Relaxed structures from a DFT study of Hf on Si's site at the 90° Shockley partial in Si (Fd-3m)

They can include metastable forms and reference structures, such as a clean host or a free molecule. Learned potentials proposed many of the starting structures, and made any amorphous part.

The defect in the dipole's cell (HfSi575), relaxed in r2SCAN:
576
Lattice="18.8602 -18.9094 0.0129 21.0645 18.9094 -0.0214 0 0 15.3992" pbc="T T T"
Si 19.635 -16.148 0.009
Si 21.823 -15.345 0.014
Si 21.735 -12.988 0.012
Si 17.279 -12.209 0.009
Si 23.92 -12.157 0.013
Si 10.543 -9.877 0.007
Si 17.258 -9.843 0.009
Si 23.901 -9.815 0.012
Si 19.486 -9.054 0.012
Si 19.524 -6.694 0.015
Si 26.135 -6.694 0.011
Si 8.262 -5.882 0.006
Si 15.072 -5.902 0.006
Si 21.753 -5.899 0.016
Si 28.347 -5.938 0.034
Si 15.174 -3.535 0.008
Si 21.864 -3.543 0.02
Si 3.683 -2.753 0.013
Si 17.449 -2.762 0.012
Si 24.097 -2.744 0.02
Si 17.745 -0.412 0.021
Si 24.37 -0.395 0.015
Si 1.083 0.399 0.018
Si 19.983 0.395 0.01
Si 20.257 2.745 0.016
Si 26.962 2.723 0.018
Si 7.336 2.793 0
Si 13.742 2.891 0.021
Si 29.27 3.446 0.043
Si 22.503 3.547 0.019
Si 15.953 3.597 0.013
Si 29.333 5.838 0.023
Si 16.016 5.931 0.012
Si 22.613 5.905 0.011
Si 31.587 6.626 -0.012
Si 18.226 6.703 0.007
Si 24.854 6.687 0.015
Si 18.251 9.048 0.005
Si 11.643 9.063 -0.008
Si 24.89 9.052 0.004
Si 13.853 9.811 0.024
Si 20.457 9.845 -0.002
Si 27.125 9.836 0.01
Si 20.428 12.2 -0.009
Si 27.104 12.21 -0.004
Si 16.03 12.92 -0.013
Si 22.634 12.996 -0.01
Si 22.542 15.355 -0.015
Si 28.411 -3.598 0.055
Si 30.62 -2.874 0.128
Si 3.348 -0.395 0.073
Si 7.629 0.43 0.069
Si 13.835 12.141 0.051
Si 13.35 0.609 0.268
Si 31.013 -0.595 0.552
Si 11.136 0.615 1.258
Si 33.252 -0.593 1.594
Si 11.725 -3.427 1.805
Si 10.575 2.866 1.762
Si 16.306 -16.149 1.92
Si 18.51 -15.347 1.931
Si 18.415 -12.99 1.931
Si 25.022 -12.956 1.923
Si 13.885 -12.263 1.928
Si 20.624 -12.198 1.934
Si 13.889 -9.869 1.924
Si 20.596 -9.842 1.934
Si 27.187 -9.816 1.911
Si 16.13 -9.067 1.937
Si 29.407 -9.097 1.931
Si 9.429 -9.045 1.935
Si 22.805 -9.04 1.938
Si 29.407 -6.778 1.942
Si 16.169 -6.691 1.942
Si 22.838 -6.69 1.94
Si 9.438 -6.639 1.925
Si 18.418 -5.911 1.942
Si 25.053 -5.906 1.936
Si 11.69 -5.827 1.866
Si 25.147 -3.554 1.944
Si 4.837 -3.528 1.941
Si 18.526 -3.547 1.949
Si 33.735 -2.875 1.896
Si 20.777 -2.753 1.945
Si 14.063 -2.705 1.912
Si 23.271 0.403 1.93
Si 37.7 0.401 1.883
Si 16.967 2.745 1.941
Si 4.071 2.764 1.929
Si 23.595 2.751 1.947
Si 32.705 3.375 1.915
Si 19.191 3.541 1.943
Si 6.223 3.611 1.904
Si 12.71 3.727 1.925
Si 32.707 5.792 1.909
Si 19.296 5.896 1.934
Si 25.97 5.889 1.941
Si 12.733 6.035 1.933
Si 14.95 6.728 1.937
Si 21.518 6.698 1.934
Si 8.34 6.77 1.865
Si 28.261 9.039 1.936
Si 14.957 9.054 1.944
Si 21.556 9.057 1.926
Si 17.156 9.836 1.929
Si 23.779 9.851 1.926
Si 17.126 12.178 1.923
Si 23.758 12.215 1.918
Si 19.314 12.986 1.914
Si 25.98 13.016 1.92
Si 19.218 15.337 1.902
Si 21.401 16.145 1.905
Si 21.075 18.502 1.907
Si 31.601 -6.019 2.01
Si 27.362 -2.78 1.971
Si 7.061 -2.703 1.952
Si 14.533 -0.377 2.014
Si 21.02 -0.398 1.95
Si 27.564 -0.418 1.954
Si 4.477 0.417 1.994
Si 16.752 0.392 1.97
Si 30.353 2.63 2.006
Si 25.877 3.52 1.956
Si 28.234 6.643 1.961
Si 31.578 -3.696 2.068
Si 6.791 -0.337 2.104
Si 29.78 0.317 2.309
Si 11.238 -0.343 3.466
Si 34.236 0.332 3.617
Si 36.554 -0.419 3.748
Si 9.465 3.685 3.696
Si 15.057 -13.014 3.848
Si 26.089 -9.067 3.845
Si 12.775 -9.034 3.842
Si 12.795 -6.634 3.823
Si 34.814 -3.601 3.847
Si 8.316 -3.386 3.85
Si 10.665 -2.65 3.754
Si 1.094 0.406 3.831
Si 33.975 2.698 3.805
Si 13.683 2.779 3.832
Si 36.199 3.528 3.819
Si 9.447 6.01 3.767
Si 31.601 6.632 3.844
Si 18.242 9.029 3.848
Si 24.906 9.073 3.849
Si 20.447 9.837 3.849
Si 27.145 9.875 3.848
Si 20.419 12.193 3.839
Si 27.147 12.264 3.84
Si 16.02 12.961 3.845
Si 22.624 12.989 3.839
Si 22.524 15.345 3.829
Si 18.108 16.147 3.818
Si 19.637 -16.145 3.857
Si 21.824 -15.341 3.864
Si 21.729 -12.99 3.859
Si 17.282 -12.216 3.855
Si 23.922 -12.192 3.858
Si 10.546 -9.872 3.856
Si 17.261 -9.851 3.857
Si 23.89 -9.849 3.859
Si 19.487 -9.062 3.86
Si 19.525 -6.702 3.862
Si 26.096 -6.74 3.86
Si 28.311 -6.038 3.861
Si 15.058 -5.873 3.865
Si 21.75 -5.904 3.865
Si 8.326 -5.801 3.858
Si 28.33 -3.73 3.876
Si 15.133 -3.497 3.874
Si 21.856 -3.549 3.867
Si 3.658 -2.761 3.856
Si 24.083 -2.757 3.868
Si 17.428 -2.748 3.877
Si 3.329 -0.402 3.861
Si 17.716 -0.398 3.94
Si 24.287 -0.401 3.869
Si 13.436 0.421 3.908
Si 19.98 0.396 3.905
Si 26.503 0.374 3.853
Si 20.262 2.746 3.871
Si 26.971 2.705 3.896
Si 7.291 2.895 3.856
Si 15.902 3.539 3.861
Si 22.507 3.548 3.869
Si 29.347 5.823 3.905
Si 15.996 5.888 3.856
Si 22.62 5.911 3.858
Si 18.208 6.679 3.857
Si 24.863 6.7 3.858
Si 11.641 6.77 3.855
Si 11.64 9.089 3.862
Si 13.86 9.807 3.872
Si 13.847 12.13 3.896
Si 30.468 -2.876 4.006
Si 29.311 3.42 3.96
Si 7.705 0.606 4.119
Si 29.904 -0.626 4.52
Si 9.907 0.607 5.123
Si 27.709 -0.607 5.584
Si 10.441 2.851 5.629
Si 11.716 -3.435 5.74
Si 33.434 -0.43 5.664
Si 37.681 0.393 5.677
Si 8.354 6.75 5.717
Si 19.222 15.344 5.744
Si 21.093 18.51 5.727
Si 16.292 -16.157 5.77
Si 18.5 -15.357 5.782
Si 18.408 -12.998 5.784
Si 25.019 -12.941 5.797
Si 13.937 -12.207 5.774
Si 20.618 -12.207 5.787
Si 20.588 -9.851 5.788
Si 13.915 -9.831 5.766
Si 27.194 -9.826 5.765
Si 22.796 -9.058 5.785
Si 29.401 -9.066 5.797
Si 9.43 -9.044 5.782
Si 16.152 -9.049 5.78
Si 16.186 -6.682 5.781
Si 22.822 -6.711 5.791
Si 29.401 -6.743 5.806
Si 9.437 -6.643 5.781
Si 31.609 -6.01 5.827
Si 18.431 -5.906 5.788
Si 25.033 -5.939 5.787
Si 11.686 -5.832 5.762
Si 25.099 -3.603 5.798
Si 4.822 -3.544 5.771
Si 18.541 -3.548 5.791
Si 27.31 -2.893 5.788
Si 20.791 -2.751 5.796
Si 33.708 -2.796 5.759
Si 7.032 -2.706 5.765
Si 14.025 -2.698 5.824
Si 21.067 -0.401 5.817
Si 4.318 0.411 5.811
Si 23.304 0.407 5.815
Si 16.951 2.742 5.794
Si 4.073 2.775 5.777
Si 23.594 2.757 5.797
Si 19.183 3.533 5.791
Si 25.866 3.536 5.798
Si 32.851 3.507 5.765
Si 6.23 3.633 5.799
Si 12.655 3.581 5.759
Si 12.7 5.926 5.766
Si 19.293 5.891 5.782
Si 25.966 5.903 5.786
Si 32.78 5.882 5.763
Si 14.919 6.672 5.778
Si 21.517 6.69 5.782
Si 28.219 6.685 5.791
Si 14.947 9.005 5.78
Si 21.555 9.05 5.773
Si 28.254 9.066 5.775
Si 17.147 9.811 5.768
Si 23.778 9.843 5.773
Si 17.128 12.156 5.753
Si 23.753 12.206 5.762
Si 19.312 12.986 5.759
Si 25.973 13.003 5.762
Si 21.407 16.149 5.752
Si 31.584 -3.685 5.874
Si 6.527 -0.372 5.877
Si 16.594 0.4 5.867
Si 30.628 2.683 5.864
Si 14.27 -0.337 5.957
Si 31.265 0.375 6.118
Si 9.813 -0.373 7.309
Si 34.828 -3.643 7.649
Si 10.412 -2.68 7.596
Si 36.727 -0.416 7.644
Si 26.795 0.34 7.61
Si 34.52 0.385 7.564
Si 9.46 3.676 7.589
Si 9.437 5.998 7.644
Si 19.634 -16.148 7.71
Si 21.823 -15.346 7.715
Si 15.068 -12.995 7.706
Si 21.734 -12.988 7.713
Si 17.29 -12.202 7.712
Si 23.92 -12.158 7.714
Si 10.551 -9.859 7.71
Si 17.264 -9.836 7.712
Si 23.9 -9.816 7.713
Si 12.788 -9.05 7.693
Si 19.491 -9.05 7.714
Si 26.108 -9.034 7.692
Si 12.82 -6.665 7.674
Si 19.528 -6.69 7.718
Si 26.133 -6.694 7.711
Si 8.262 -5.881 7.705
Si 15.078 -5.896 7.709
Si 21.757 -5.897 7.719
Si 28.348 -5.933 7.731
Si 28.399 -3.589 7.743
Si 8.189 -3.508 7.695
Si 15.179 -3.53 7.711
Si 21.866 -3.538 7.726
Si 3.685 -2.752 7.71
Si 17.456 -2.758 7.719
Si 24.101 -2.743 7.722
Si 17.757 -0.41 7.734
Si 24.471 -0.401 7.679
Si 1.085 0.4 7.709
Si 20.003 0.393 7.732
Si 20.26 2.745 7.719
Si 27.023 2.707 7.682
Si 34.008 2.716 7.699
Si 7.334 2.792 7.7
Si 13.74 2.891 7.721
Si 22.505 3.544 7.721
Si 29.322 3.478 7.703
Si 36.222 3.548 7.691
Si 15.95 3.598 7.714
Si 16.014 5.931 7.71
Si 22.614 5.903 7.711
Si 29.353 5.863 7.695
Si 31.608 6.65 7.687
Si 11.641 6.741 7.687
Si 18.224 6.703 7.703
Si 24.855 6.687 7.711
Si 18.252 9.048 7.695
Si 11.64 9.064 7.696
Si 24.89 9.053 7.701
Si 13.862 9.78 7.701
Si 20.457 9.847 7.695
Si 27.124 9.842 7.703
Si 13.854 12.099 7.707
Si 20.429 12.202 7.683
Si 27.103 12.214 7.692
Si 16.032 12.926 7.672
Si 22.634 12.999 7.687
Si 22.543 15.357 7.678
Si 18.118 16.129 7.669
Si 30.619 -2.873 7.844
Si 3.35 -0.394 7.769
Si 7.627 0.429 7.768
Si 13.347 0.609 7.969
Si 31.113 -0.602 8.292
Si 11.132 0.615 8.958
Si 33.37 -0.648 9.319
Si 11.724 -3.425 9.506
Si 10.573 2.866 9.462
Si 16.313 -16.151 9.632
Si 18.516 -15.345 9.638
Si 18.418 -12.989 9.636
Si 25.021 -12.956 9.625
Si 13.895 -12.252 9.63
Si 20.627 -12.195 9.637
Si 13.895 -9.86 9.627
Si 20.601 -9.838 9.636
Si 27.185 -9.817 9.614
Si 16.136 -9.061 9.639
Si 29.399 -9.089 9.636
Si 9.431 -9.04 9.637
Si 22.81 -9.034 9.641
Si 29.401 -6.766 9.648
Si 16.176 -6.685 9.645
Si 22.848 -6.683 9.643
Si 9.438 -6.636 9.626
Si 18.425 -5.905 9.646
Si 25.065 -5.894 9.639
Si 11.691 -5.824 9.568
Si 4.836 -3.53 9.641
Si 25.161 -3.539 9.649
Si 33.772 -2.947 9.609
Si 14.062 -2.704 9.613
Si 23.387 0.391 9.633
Si 37.729 0.402 9.584
Si 23.621 2.746 9.633
Si 4.071 2.764 9.63
Si 16.965 2.75 9.643
Si 32.726 3.396 9.615
Si 19.19 3.544 9.642
Si 25.902 3.503 9.624
Si 6.222 3.611 9.604
Si 12.708 3.727 9.625
Si 32.719 5.81 9.613
Si 19.295 5.899 9.632
Si 25.981 5.879 9.624
Si 12.732 6.034 9.633
Si 14.949 6.728 9.636
Si 21.518 6.698 9.632
Si 28.237 6.655 9.637
Si 8.339 6.77 9.566
Si 28.26 9.047 9.624
Si 14.958 9.053 9.64
Si 21.555 9.058 9.624
Si 17.159 9.829 9.619
Si 23.779 9.851 9.623
Si 17.133 12.167 9.605
Si 23.757 12.215 9.617
Si 19.319 12.978 9.609
Si 25.98 13.014 9.619
Si 19.231 15.328 9.589
Si 21.409 16.143 9.601
Si 21.096 18.502 9.607
Si 31.63 -6.117 9.664
Si 31.627 -3.823 9.709
Si 18.537 -3.541 9.654
Si 27.38 -2.761 9.665
Si 7.06 -2.703 9.652
Si 20.794 -2.747 9.654
Si 14.531 -0.375 9.715
Si 21.094 -0.398 9.653
Si 27.657 -0.411 9.664
Si 4.476 0.417 9.693
Si 16.749 0.396 9.672
Si 30.372 2.716 9.673
Si 6.79 -0.337 9.803
Si 29.832 0.429 9.931
Si 11.234 -0.343 11.165
Si 34.343 0.317 11.368
Si 9.464 3.684 11.396
Si 12.774 -9.035 11.543
Si 26.099 -9.05 11.547
Si 12.795 -6.634 11.524
Si 34.86 -3.667 11.547
Si 10.662 -2.65 11.454
Si 36.621 -0.449 11.453
Si 1.102 0.406 11.537
Si 33.952 2.673 11.526
Si 13.682 2.78 11.531
Si 36.188 3.516 11.528
Si 9.447 6.008 11.467
Si 31.595 6.632 11.545
Si 24.869 6.692 11.547
Si 18.24 9.031 11.547
Si 24.908 9.066 11.543
Si 20.447 9.835 11.549
Si 27.147 9.868 11.548
Si 20.419 12.19 11.54
Si 27.147 12.258 11.54
Si 16.039 12.911 11.54
Si 22.624 12.986 11.54
Si 22.524 15.342 11.531
Si 18.136 16.115 11.517
Si 19.644 -16.144 11.562
Si 21.83 -15.337 11.566
Si 15.048 -13.024 11.553
Si 21.735 -12.985 11.562
Si 17.277 -12.221 11.559
Si 23.927 -12.184 11.56
Si 10.547 -9.873 11.559
Si 17.261 -9.854 11.559
Si 23.899 -9.837 11.561
Si 19.489 -9.059 11.562
Si 19.534 -6.698 11.565
Si 26.116 -6.716 11.564
Si 28.324 -5.978 11.574
Si 15.058 -5.873 11.566
Si 21.763 -5.894 11.569
Si 8.324 -5.802 11.559
Si 28.345 -3.65 11.59
Si 15.134 -3.496 11.574
Si 21.883 -3.537 11.574
Si 8.313 -3.387 11.55
Si 30.543 -3.003 11.605
Si 3.658 -2.763 11.557
Si 17.429 -2.746 11.575
Si 24.119 -2.736 11.582
Hf 31.592 -0.642 11.567
Si 3.334 -0.403 11.564
Si 17.728 -0.397 11.631
Si 24.417 -0.388 11.6
Si 13.431 0.423 11.606
Si 19.999 0.395 11.587
Si 26.688 0.384 11.635
Si 20.27 2.748 11.564
Si 26.979 2.734 11.582
Si 7.291 2.894 11.556
Si 15.9 3.547 11.562
Si 22.519 3.544 11.556
Si 29.28 3.481 11.628
Si 15.993 5.897 11.561
Si 22.625 5.907 11.552
Si 29.335 5.86 11.588
Si 18.207 6.682 11.555
Si 11.64 6.77 11.555
Si 11.639 9.09 11.561
Si 13.862 9.797 11.576
Si 13.853 12.115 11.599
Si 7.703 0.605 11.82
Si 9.906 0.607 12.824
Si 10.442 2.851 13.329
Si 11.714 -3.436 13.439
Si 33.779 -2.853 13.446
Si 33.445 -0.515 13.406
Si 37.694 0.389 13.393
Si 8.356 6.753 13.416
Si 21.102 18.508 13.433
Si 16.29 -16.161 13.474
Si 18.5 -15.356 13.483
Si 18.411 -12.996 13.485
Si 25.022 -12.94 13.497
Si 13.893 -12.256 13.475
Si 20.622 -12.199 13.487
Si 13.894 -9.865 13.465
Si 20.598 -9.84 13.488
Si 27.198 -9.823 13.464
Si 16.135 -9.069 13.479
Si 29.402 -9.058 13.494
Si 9.426 -9.047 13.483
Si 22.81 -9.036 13.485
Si 16.177 -6.696 13.479
Si 22.851 -6.681 13.492
Si 29.407 -6.733 13.506
Si 9.435 -6.646 13.481
Si 31.618 -6.014 13.536
Si 18.425 -5.914 13.485
Si 25.07 -5.886 13.49
Si 11.683 -5.834 13.461
Si 18.539 -3.553 13.487
Si 4.821 -3.548 13.473
Si 25.184 -3.531 13.505
Si 20.791 -2.752 13.492
Si 7.03 -2.707 13.467
Si 14.023 -2.698 13.522
Si 27.412 -2.746 13.527
Si 21.07 -0.401 13.501
Si 27.865 -0.418 13.544
Si 4.319 0.411 13.515
Si 23.308 0.408 13.496
Si 30.429 2.605 13.538
Si 16.953 2.744 13.49
Si 4.076 2.776 13.478
Si 23.592 2.759 13.493
Si 32.73 3.385 13.472
Si 19.187 3.535 13.485
Si 25.861 3.542 13.496
Si 6.233 3.634 13.499
Si 12.655 3.581 13.458
Si 32.724 5.798 13.463
Si 12.701 5.926 13.465
Si 19.294 5.894 13.48
Si 25.962 5.905 13.486
Si 14.916 6.684 13.487
Si 21.52 6.688 13.478
Si 28.217 6.676 13.502
Si 14.941 9.021 13.498
Si 21.556 9.048 13.472
Si 28.252 9.058 13.481
Si 17.148 9.803 13.475
Si 23.78 9.838 13.471
Si 17.13 12.143 13.467
Si 23.753 12.202 13.463
Si 19.313 12.978 13.465
Si 25.973 12.998 13.464
Si 19.227 15.334 13.459
Si 21.41 16.145 13.457
Si 31.621 -3.693 13.559
Si 6.527 -0.373 13.58
Si 16.592 0.402 13.554
Si 14.268 -0.337 13.651
Si 30.266 0.213 13.74
Si 9.815 -0.373 15.01
Si 10.412 -2.681 15.296
Si 36.697 -0.419 15.338
Si 34.477 0.37 15.277
Si 9.462 3.677 15.289
Si 9.439 6 15.343
Si 15.055 -13.009 15.402
Si 12.779 -9.063 15.391
Si 26.108 -9.034 15.389
Si 12.815 -6.675 15.371
Si 34.827 -3.658 15.384
Si 8.188 -3.508 15.394
Si 26.633 0.375 15.378
Si 33.973 2.694 15.386
Si 36.193 3.537 15.382
Si 11.644 6.74 15.384
Si 18.111 16.129 15.376
